DFT results

Al6SO2Se6 (space group Imm2) / MACE-MPA-0 (machine-learned potential) / formation enthalpy -1.29 eV per atom
Sr2CeAu6Ge6 (space group Fmmm) / SevenNet-l3i5 (machine-learned potential) / formation enthalpy -0.49 eV per atom